Formula; Space group; Case; Functional; Remark; Result
Ir; -; (001)-oriented film, ~10 Å thick; DFT (PBEsol); -; "lattice parameter a 2.708 Å; average nearest-neighbor distance 2.650 Å; z_max − z_min of the atomic positions 7.505 Å"
Zr2TiSnS8; C2/m, #12; -; r²SCAN0; -; "theoretical largest spacing between adjacent energy levels near the Fermi level 1.020 eV; theoretical occupied-unoccupied gap 1.020 eV"
(110) IrO2 surface; Pa-3, #205; 8.6 Å thick layer; vdW-DF2; doubtful: it includes the strain energy of another functional's geometry; E_surf 2.0 J m-2
(010) In4AlSb5 surface; Cm, #8; 9.1 Å thick layer; DFT (r2SCAN); -; E_vac − E_VBM 4.9 eV
NbWMo2S8; P1, #1; neutral hydrogen interstitial, 24-atom host supercell; PBE+D3(BJ); -; greatest distance moved by any host atom 0.036 Å
(010) orthorhombic LiGaS2 surface; -; 15.8 Å thick layer; DFT (r2SCAN); -; E_vac − E_VBM 6.7 eV
hexagonal MoP; -; -; DFT (PBE); -; "electronic density of states near the Fermi level (within about 0.2 eV) 0.411 states/eV per atom; mean magnitude of the group velocity on the Fermi surface 5.942 10⁵ m/s"
Y3NiPd2Al3; P-6, #174; -; DFT (PBEsol); -; "electronic density of states near the Fermi level (within about 0.4 eV) 0.667 states/eV per atom; mixing enthalpy with respect to P-62m YNiAl and P-62m YPdAl 9.281 meV per atom"
Mg4Cd2SSe2Te3; Cm, #8; -; DFT (PBE); -; "average distance from Cd to its 4 nearest neighbors 2.734 Å; average distance from Mg to its 4 nearest neighbors 2.704 Å"
Pt2GeSi; Pmn21; (100) surface, 3.6 Å film; RPBE; doubtful; electronic density of states near the Fermi level (within about 0.2 eV) 0.456 states/eV per atom
B11SiAs2; C2/m, #12; close dopant pair; DFT (r2SCAN); -; shortest Si–Si distance 2.210 Å
InAl2N3; P3m1; neutral N vacancy (site 2 of 6), 36-atom cell; DFT (r2SCAN); -; "average outward movement of the atoms coordinating the defect site 0.076 Å; greatest distance moved by any host atom 0.118 Å"